DFT results

1. Mn3Ge5Br16 (#8), (10-1) surface: r2SCAN surface energy 0.08 J/m2
2. Ag2PbTeS2 (#44), (011) surface: r²SCAN+rVV10 surface energy 0.30 J/m2
3. CdGa2SnAs4 (I-42m), (103) surface: r²SCAN+rVV10 surface energy 0.76 J/m2
4. CeB12 (#225), (331) surface: r2SCAN surface energy 2.88 J/m2
5. Ti4N5 (#87), (130) surface: PBEsol surface energy 1.32 J/m2
6. BaLaCuTe3 (Cmcm), (011) surface: r2SCAN surface energy 0.37 J/m2
7. kesterite-type Cu2MgSnSe4, (101) surface: r²SCAN+rVV10 surface energy 0.57 J/m2
8. rutile GeO2 (#136), (301) surface: r2SCAN surface energy 1.47 J/m2
9. Sc3GaO (#221), (111) surface: r²SCAN+rVV10 surface energy 1.58 J/m2
10. Zr2Ga2AlC4 (#194), (0001) surface: r2SCAN surface energy 1.02 J/m2
11. Ta2PtSe7 (#12), (401) surface: r²SCAN+rVV10 surface energy 0.24 J/m2
12. W3NiB3 (Cmcm), (130) surface, no spin: r2SCAN surface energy 3.04 J/m2